DFT results

Q: What does DFT (PBEsol) give for monoclinic Ti4CoBi2 (C2/c, #15) (remark: doubtful: it relaxed to a cell whose proportions differ from the given one's by over 8%)?
A: The density of states within about 0.4 eV of the Fermi level is 0.977 states/eV per atom.

Q: What does DFT (r2SCAN) give for a (110) slab of tetragonal TiNi8 (I4/mmm, #139) (15.8 Å thin film)?
A: The mean distance to the nearest neighbour is 2.442 Å, the distance between the film's outermost nuclei is 14.04 Å and the shortest distance between two atoms is 2.404 Å.

Q: What does hybrid DFT (HSE06) give for a neutral F vacancy in a sheet of YFBr2 (36-atom cell)?
A: The ionization energy is 4.6 eV.

Task: estimate the optPBE-vdW result for sulfur-site chlorine (Cl_S) in monoclinic Pb3SSeTe (C2/m, #12) (substituted fraction x = 1/6).
Answer: calculated widest gap near the Fermi level 0.470 eV and calculated gap between filled and empty levels 0.000 eV

Q: What does optB88-vdW give for a (001) slab of monoclinic Au5Cu4Ga2 (C2/m, #12) (9.6 Å thin film) (remark: doubtful: it includes the strain energy of another functional's geometry)?
A: The surface energy is 1.1 J/m2.

Task: estimate the hybrid DFT (HSE06) result for Ca2CoNaN (P4/mmm).
Answer: density of states within about 0.4 eV of the Fermi level 0.413 states/eV per atom

Task: estimate the PET-MAD-S 1.6 (machine-learned potential) result for a neutral carbon vacancy defect (Vac_C) (site 4 of 4) in trigonal Nb2MoAlC2 (P3m1, #156) (48-atom simulation cell, with respect to the elemental phases).
Answer: defect formation energy 0.5 eV

Task: estimate the DFT (PBEsol) result for tetragonal La4YSe5 (I4/m, #87).
Answer: density of states within about 0.2 eV of the Fermi level 0.549 states/eV per atom, shear modulus (Hill average) 33.75 GPa, Young's modulus (Hill average) 88.66 GPa, elastic constant C11 172.1 GPa, elastic constant C12 46.60 GPa and elastic constant C13 19.93 GPa